{"compound": "W3Si4", "space_group": "I4/mmm", "method": "PET-OMAD-S (machine-learned potential)", "ΔEf [eV per atom]": -0.4}
{"compound": "Au2AgPd4", "space_group": "C2/c", "method": "r2SCAN", "ΔEf [eV per atom]": -0.1}
{"compound": "SrAs", "space_group": "C2/m", "method": "r2SCAN", "ΔEf [eV per atom]": -1.1}
{"compound": "CrHf3Ta2N6", "space_group": "C2/m", "method": "LDA", "remark": "doubtful: it includes the strain energy of another functional's geometry", "ΔEf [eV per atom]": -1.6}
{"compound": "Sn2Hf", "space_group": "Cmcm", "method": "PBEsol", "ΔEf [eV per atom]": -0.3}
{"compound": "TaMoCo3Cu", "space_group": "R3m", "method": "HSE06", "ΔEf [eV per atom]": 0.0}
{"compound": "PdAg2Sn4", "space_group": "C2/m", "method": "r2SCAN+rVV10", "ΔEf [eV per atom]": -0.1}
{"compound": "AuPd2Te6", "space_group": "P-31c", "method": "SevenNet-l3i5 (machine-learned potential)", "ΔEf [eV per atom]": -0.3}
{"compound": "RhCoNaF6", "space_group": "P312", "method": "PBEsol", "ΔEf [eV per atom]": -1.8}
{"compound": "LaLu5IrTe2", "space_group": "Amm2", "method": "PBEsol", "ΔEf [eV per atom]": -0.8}
{"compound": "Ir2RuTi", "space_group": "P4/mmm", "method": "PBEsol", "ΔEf [eV per atom]": -0.6}
{"compound": "Sn4CuNi2", "space_group": "R-3m", "method": "HSE06", "ΔEf [eV per atom]": -0.2}
{"compound": "SnRh6Ti3Ge2", "space_group": "Immm", "method": "r2SCAN", "ΔEf [eV per atom]": -0.8}
{"compound": "W2TiHfC3", "space_group": "Cm", "method": "mBEEF", "ΔEf [eV per atom]": -0.5}
{"compound": "TlGdS2", "space_group": "R-3m", "method": "MS-B86bl", "ΔEf [eV per atom]": -1.5}
{"compound": "Ti3YN4", "space_group": "P63/mmc", "method": "LDA", "remark": "doubtful: it includes the strain energy of another functional's geometry", "ΔEf [eV per atom]": -2.1}
{"compound": "Bi2AlSr", "space_group": "P4/mmm", "method": "LDA", "ΔEf [eV per atom]": -0.4}
{"compound": "Ag3CoSr4", "space_group": "R-3m", "method": "optB86b-vdW", "remark": "not the ground state; doubtful: it includes the strain energy of another functional's geometry", "ΔEf [eV per atom]": 0.0}
{"compound": "Al4Co3Ag", "space_group": "P4/mmm", "method": "r2SCAN", "ΔEf [eV per atom]": -0.4}
{"compound": "ordered Cd0.75Hg0.25Se", "space_group": "Pmm2", "method": "mBEEF", "ΔEf [eV per atom]": -0.6}
{"compound": "RhIrSc3Ge", "space_group": "I4/mmm", "method": "GAM", "remark": "doubtful: it relaxed to a cell whose proportions differ from the given one's by over 8%", "ΔEf [eV per atom]": -0.7}
{"compound": "AlIrZrBe", "space_group": "F-43m", "method": "HSE06", "ΔEf [eV per atom]": -0.8}
{"compound": "Sn2Zn2SrLa", "space_group": "P-3m1", "method": "HSE06", "remark": "doubtful: it includes the strain energy of another functional's geometry", "ΔEf [eV per atom]": -0.7}
{"compound": "RhLaSi2", "space_group": "Cmcm", "method": "r2SCAN", "ΔEf [eV per atom]": -1.0}